Computed values

## amorphous InGaZnO_x (In/Ga/Zn molar ratio 1/1/4), Zn atom (bonded to 5 O at 1.94 to 2.23 Å), defect-free, melt-quenched sample 3
r2SCAN with semicore states results
remark: such values missed their lab check; a learned potential made the glass
electric quadrupole interaction constant C_Q(⁶⁷Zn): 15.4 MHz

## amorphous InGaZnO4, Zn atom (bonded to 3 O; to 4 O without the defect; 1.73 Å from the defect) at an O vacancy (charge 0; the missing O was bonded to 1 In, 1 Ga and 2 Zn; nearest metals Ga at 1.5 Å, Zn at 1.7 Å, In at 2.3 Å, Zn at 2.6 Å and Zn at 3.3 Å)
HSE06 on r2SCAN geometries results
remark: such values missed their lab check; a learned potential made the glass
electric quadrupole interaction constant C_Q(⁶⁷Zn): 11.8 MHz

## amorphous InGaZnO_x (In/Ga/Zn molar ratio 1/1/2), Zn atom (bonded to 4 O; to 5 O without the defect; 3.86 Å from the defect) at an O vacancy (charge +2; the missing O was bonded to 1 In, 1 Ga and 2 Zn; nearest metals Zn at 1.8 Å, In at 2.3 Å, Zn at 2.5 Å, Zn at 3.0 Å and Ga at 3.1 Å)
HSE06 on r2SCAN geometries results
remark: such values missed their lab check; a learned potential made the glass; includes a lasting rearrangement of the glass
electric quadrupole interaction constant C_Q(⁶⁷Zn): 19.7 MHz

## amorphous InGaZnO_x (In/Ga/Zn molar ratio 5/1/3), Zn atom (neighbours O at 1.91, 1.98, 2.02 and 2.04 Å; nearest metal Zn at 2.99 Å; 3.75 Å from the defect) at interstitial H (charge +1; as a hydroxyl; nearest metals Zn at 2.4 Å, In at 2.5 Å, In at 2.8 Å, In at 3.0 Å and In at 3.1 Å)
HSE06 on r2SCAN geometries results
remark: such values missed their lab check; a learned potential made the glass
electric quadrupole interaction constant C_Q(⁶⁷Zn): 37.6 MHz
asymmetry parameter η of the electric field gradient tensor: 0.47

## amorphous InGaZnO_x (In/Ga/Zn molar ratio 2/1/2), Zn atom (bonded to 4 O; 3.64 Å from the defect) at interstitial H (charge -1; as H on metal; nearest metals Zn at 1.6 Å, In at 2.0 Å, Zn at 2.8 Å, Zn at 3.5 Å and Zn at 3.6 Å)
r2SCAN results
remark: such values missed their lab check; a learned potential made the glass; usually not the lowest form at this charge
electric quadrupole interaction constant C_Q(⁶⁷Zn): 32.6 MHz
asymmetry parameter η of the electric field gradient tensor: 0.43

## amorphous indium-zinc oxide (1:1 In:Zn), Zn atom (bonded to 4 O; 3.38 Å from the defect) at an O vacancy (charge +2; the missing O was bonded to 1 In and 3 Zn; nearest metals Zn at 2.0 Å, Zn at 2.2 Å, Zn at 2.5 Å, In at 2.6 Å and Zn at 3.4 Å)
LAK on r2SCAN geometries results
remark: such values missed their lab check; a learned potential made the glass
electric quadrupole interaction constant C_Q(⁶⁷Zn): -27.8 MHz

## amorphous InGaZnO_x (In/Ga/Zn molar ratio 3/1/2), Zn atom (bonded to 4 O; 3.66 Å from the defect) at an O vacancy (charge +2; the missing O was bonded to 3 In and 1 Zn; nearest metals Zn at 1.9 Å, In at 1.9 Å, In at 2.6 Å, In at 2.9 Å and In at 3.0 Å)
r2SCAN results
remark: such values missed their lab check; a learned potential made the glass
electric quadrupole interaction constant C_Q(⁶⁷Zn): -26.1 MHz
asymmetry parameter η of the electric field gradient tensor: 0.43

## amorphous indium-zinc oxide (1:2 In:Zn), Zn atom (bonded to 4 O at 1.92 to 2.11 Å) (the higher in coupling of 2 such), defect-free, melt-quenched sample 1
r2SCAN with semicore states results
remark: such values missed their lab check; a learned potential made the glass
electric quadrupole interaction constant C_Q(⁶⁷Zn): 17.3 MHz

## amorphous Ga-Zn oxide (Ga:Zn = 1:1), Zn atom (bonded to 4 O and 1 H; to 4 O without the defect; 1.63 Å from the defect) at an O vacancy holding one H (charge +1; as H on metal; the missing O was bonded to 1 Ga and 3 Zn; nearest metals Zn at 1.7 Å, Zn at 1.8 Å, Zn at 2.6 Å, Ga at 3.2 Å and Ga at 3.2 Å)
r2SCAN results
remark: such values missed their lab check; a learned potential made the glass; includes a lasting rearrangement of the glass
electric quadrupole interaction constant C_Q(⁶⁷Zn): 10.6 MHz
asymmetry parameter η of the electric field gradient tensor: 0.80

## amorphous InGaZnO_x (In/Ga/Zn molar ratio 1/3/2), Zn atom (bonded to 3 O and 1 H; to 4 O without the defect; 1.91 Å from the defect) at an O vacancy holding one H (charge +1; as H on metal; the missing O was bonded to 1 In, 1 Ga and 2 Zn; nearest metals Ga at 1.7 Å, Zn at 2.1 Å, Zn at 2.3 Å, In at 2.8 Å and Ga at 3.5 Å)
r2SCAN results
remark: such values missed their lab check; a learned potential made the glass
electric quadrupole interaction constant C_Q(⁶⁷Zn): 40.0 MHz
asymmetry parameter η of the electric field gradient tensor: 0.41

## amorphous In-Ga-Zn oxide (In:Ga:Zn = 5:1:6), Zn atom (bonded to 4 O; 2.76 Å from the defect) at an O vacancy holding one H (charge +1; as H on metal; the missing O was bonded to 2 In and 2 Zn; nearest metals Zn at 2.0 Å, In at 2.3 Å, Zn at 2.4 Å, In at 2.5 Å and Zn at 2.9 Å)
HSE06 on r2SCAN geometries results
remark: such values missed their lab check; a learned potential made the glass
electric quadrupole interaction constant C_Q(⁶⁷Zn): 27.1 MHz

## amorphous indium-zinc oxide (1:3 In:Zn), Zn atom (bonded to 4 O at 1.87 to 2.03 Å), defect-free, melt-quenched sample 3
HSE06 on r2SCAN geometries results
remark: such values missed their lab check; a learned potential made the glass; the sign means little, as η is near 1
electric quadrupole interaction constant C_Q(⁶⁷Zn): -26.5 MHz

## amorphous InGaZnO_x (In/Ga/Zn molar ratio 2/2/1), Zn atom (bonded to 5 O; 3.96 Å from the defect) at interstitial H (charge -1; as H on metal; nearest metals Ga at 1.8 Å, In at 2.0 Å, In at 2.7 Å, In at 3.0 Å and Ga at 3.0 Å)
r2SCAN results
remark: such values missed their lab check; a learned potential made the glass; usually not the lowest form at this charge; the sign means little, as η is near 1
electric quadrupole interaction constant C_Q(⁶⁷Zn): -9.7 MHz
asymmetry parameter η of the electric field gradient tensor: 0.91

## amorphous In-Ga-Zn oxide (In:Ga:Zn = 3:1:1), Zn atom (bonded to 4 O; to 5 O without the defect; 2.22 Å from the defect) at an O vacancy holding one H (charge +1; as H on metal; the missing O was bonded to 1 In and 3 Zn; nearest metals In at 2.0 Å, Zn at 2.1 Å, Zn at 2.2 Å, Zn at 2.7 Å and Zn at 3.2 Å)
LAK on r2SCAN geometries results
remark: such values missed their lab check; a learned potential made the glass
electric quadrupole interaction constant C_Q(⁶⁷Zn): 27.9 MHz

## amorphous In-Zn oxide (In:Zn = 1:5), Zn atom (bonded to 5 O; to 4 O without the defect; 2.73 Å from the defect) at interstitial H (charge +1; as a hydroxyl; nearest metals Zn at 2.4 Å, Zn at 2.5 Å, Zn at 2.6 Å, Zn at 2.6 Å and Zn at 2.7 Å)
r2SCAN results
remark: such values missed their lab check; a learned potential made the glass; includes a lasting rearrangement of the glass
electric quadrupole interaction constant C_Q(⁶⁷Zn): 14.0 MHz
asymmetry parameter η of the electric field gradient tensor: 0.20

## amorphous gallium-zinc oxide (1:5 Ga:Zn), Zn atom (bonded to 4 O; 2.58 Å from the defect) at interstitial H (charge +1; as a hydroxyl; nearest metals Zn at 2.4 Å, Zn at 2.6 Å, Zn at 2.6 Å, Zn at 2.6 Å and Zn at 2.7 Å)
HSE06 on r2SCAN geometries results
remark: such values missed their lab check; a learned potential made the glass
electric quadrupole interaction constant C_Q(⁶⁷Zn): 20.0 MHz

## amorphous InGaZnO_x (In/Ga/Zn molar ratio 4/2/3), Zn atom (bonded to 3 O; 2.62 Å from the defect) at interstitial H (charge -1; as a hydroxyl; nearest metals Zn at 2.6 Å, In at 2.6 Å, In at 2.7 Å, Ga at 2.8 Å and Ga at 3.1 Å)
r2SCAN results
remark: such values missed their lab check; a learned potential made the glass; it may ionize in a larger cell; metals trap two of the electrons, and in HSE06 such forms are almost never as stable as charge +1
electric quadrupole interaction constant C_Q(⁶⁷Zn): 23.2 MHz
asymmetry parameter η of the electric field gradient tensor: 0.59

## amorphous InGaZnO_x (In/Ga/Zn molar ratio 2/3/1), Zn atom (bonded to 5 O at 1.99 to 2.22 Å), defect-free, melt-quenched sample 2
r2SCAN with semicore states results
remark: such values missed their lab check; a learned potential made the glass
electric quadrupole interaction constant C_Q(⁶⁷Zn): 28.2 MHz